Simulation summary

crystal & case & theory & remark & result \\
\hline
Si–H bond cleavage in the silicon cluster model SiH(SiH$_{3}$)$_{2}$-H by HF$_{2}$⁻ in aqueous solution & associative pathway, 4 additional explicit waters, etchant concentration 1 mol/L & ωB97M-V/C-PCM//B3LYP-D4 & this method missed its lab check & relative Gibbs energy of the pre-reactive complex (25 °C, separated reactants as zero) 36.5 kJ/mol; G(TS1) − G(separated reactants) for Si–F formation at 25 °C 75.9 kJ/mol; ΔG(INT) vs. separated reactants (adduct, 25 °C) 62.2 kJ/mol; ΔG‡ of TS2 (Si–H scission with H transfer, 25 °C) measured from the separated reactants 79.9 kJ/mol; Gibbs energy ΔG of the post-reactive complex relative to the reactants at infinite separation (25 °C) -39.5 kJ/mol \\
aqueous-phase [FeCl$_{3}$(H$_{2}$O)$_{2}$]− & trigonal bipyramidal, quintet & B3LYP-D4/C-PCM with no outer waters & - & shortest iron–chlorine bond length 2.318 Å; length of the longest iron–chlorine bond 2.388 Å; Fe–O(water) bond distance 2.261 Å \\